Calculated properties

DD-PBE0 on HSE06 geometries run on wurtzite gallium mononitride, pair made of substitutional Fe on the Ga site and substitutional Mg on the Ga site, charge 0, spin 2, about Cs symmetry, nucleus: Ga with 4 N at 1.94 to 1.96 Å, 3.21 Å from the atom with the most spin, mean of 2 alike (remark: the isotropic part lacks core polarization) finished: isotropic ⁶⁹Ga hyperfine coupling a = 10.4 MHz, axial ⁶⁹Ga hyperfine coupling b (A∥ = a + 2b) = 1.45 MHz
HSE06 run on zinc-blende gallium monoarsenide (F-43m), pair made of substitutional C on the As site and a Ga antisite on the As site, charge 0, spin 1/2, about Cs symmetry, nucleus: Ga with 1 Ga at 2.38 Å and 3 As at 2.45 to 2.47 Å, 2.38 Å from the atom with the most spin (remark: probably depends on the cell's size; rough, as it's sensitive to the k-mesh; the isotropic part lacks core polarization) finished: isotropic ⁶⁹Ga hyperfine coupling a = -73.1 MHz, axial ⁶⁹Ga hyperfine coupling b (A∥ = a + 2b) = -1.47 MHz
HSE06 run on β-gallium sesquioxide (C2/m), pair made of substitutional In on the Ga site and a vacancy on the O sublattice, charge +1, spin 1/2, on the Ga site with 4 O at a mean 1.84 Å and the O site with 3 Ga at a mean 1.91 Å, about Cs symmetry, nucleus: Ga with 4 O at 1.82 to 1.92 Å, 5.6 Å from the atom with the most spin (remark: this charge is never the stable one; the isotropic part lacks core polarization) finished: isotropic ⁶⁹Ga hyperfine coupling a = 27.2 MHz, axial ⁶⁹Ga hyperfine coupling b (A∥ = a + 2b) = 0.90 MHz